First-principles data

Compound; Symmetry; Theory; Result
cesium indium oxide (Cs₃InO₃); C2/m; r²SCAN+rVV10; "avg. Bader vol. (Cs) 33.6 Å³; avg. Bader vol. (In) 15.9 Å³; avg. Bader vol. (O) 18.4 Å³"
lanthanum rhodium zinc germanide (LaRhZnGe₂); I4̄m2; DFT-r2SCAN; "avg. Bader vol. (La) 21.7 Å³; avg. Bader vol. (Rh) 20.3 Å³; avg. Bader vol. (Zn) 13.9 Å³; avg. Bader vol. (Ge) 19.4 Å³"
strontium cerium scandium oxide (SrCeScO₄); Cmc2₁; r²SCAN+U; "avg. Bader vol. (Sr) 16.6 Å³; avg. Bader vol. (Ce) 18.8 Å³; avg. Bader vol. (Sc) 8.0 Å³; avg. Bader vol. (O) 14.7 Å³"
strontium calcium copper fluoride (SrCaCuF₆); C2/c; r²SCAN+U; "avg. Bader vol. (Sr) 17.8 Å³; avg. Bader vol. (Ca) 11.7 Å³; avg. Bader vol. (Cu) 8.8 Å³; avg. Bader vol. (F) 16.6 Å³"
strontium bismuth oxide (Sr₄Bi₂O); I4/mmm; r²SCAN+rVV10; "avg. Bader vol. (Sr) 20.7 Å³; avg. Bader vol. (Bi) 58.8 Å³; avg. Bader vol. (O) 17.7 Å³"
BiGaIr2S6; P21/m; DFT-r2SCAN; "avg. Bader vol. (Bi) 22.1 Å³; avg. Bader vol. (Ga) 13.0 Å³; avg. Bader vol. (Ir) 15.9 Å³; avg. Bader vol. (S) 22.2 Å³"
calcium copper manganese selenide (CaCuMnSe₃); P2₁/m; DFT-r2SCAN; "avg. Bader vol. (Ca) 14.0 Å³; avg. Bader vol. (Cu) 12.9 Å³; avg. Bader vol. (Mn) 11.6 Å³; avg. Bader vol. (Se) 29.7 Å³"
Mn2FeO5; Cmcm; r²SCAN+U; "avg. Bader vol. (Mn) 7.4 Å³; avg. Bader vol. (Fe) 8.2 Å³; avg. Bader vol. (O) 13.0 Å³"